DFT results

compound & symmetry & system & theory & remark & result \\
\hline
orthorhombic Ni2Si & Pnma & freestanding 1.05 nm (001) film, 18 atomic layers, both faces Ni-terminated and cut 0.64 Å above the next Si layer, 300 K, current along [010], by projection on atomic spheres & DFT-r2SCAN & - & share of the ballistic conductance (layer 1 from the top, Ni) 8.2 %; share of the ballistic conductance (layer 2 from the top, Si) 1.3 %; share of the ballistic conductance (layer 3 from the top, Ni) 7.7 %; share of the ballistic conductance (layer 4 from the top, Ni) 7.2 %; share of the ballistic conductance (layer 5 from the top, Si) 1.1 %; share of the ballistic conductance (layer 6 from the top, Ni) 6.2 % \\
BP (F-43m) with O on 1.56% of the P sites (6.7×10²⁰ cm⁻³) & - & periodic array of neutral dopants, at the undoped r2SCAN lattice, site symmetry 3m, no spin-orbit coupling & LAK on r²SCAN geometries & not checked against measurements & theoretical band gap of the undoped host 1.770 eV \\
Si,Ce co-doped antipolar orthorhombic Pbca HfO2 with 6.25% Si and 6.25% Ce on the cation sites & - & stress-free, one quasi-random Hf28Si2Ce2O64 cell & r²SCAN+rVV10 & not checked against measurements & shortest edge of the pseudocubic cell 5.011 Å; middle edge of the pseudocubic cell 5.074 Å; longest edge of the pseudocubic cell 5.220 Å \\
antipolar orthorhombic (Pbca) Hf0.5Zr0.5O2 with La on 3.12% of the cation sites and F on 1.56% of the anion sites & - & stress-free, one quasi-random Zr16Hf15LaO63F cell & DFT-r2SCAN & not checked against measurements & theoretical band gap (counting any defect levels) 4.39 eV \\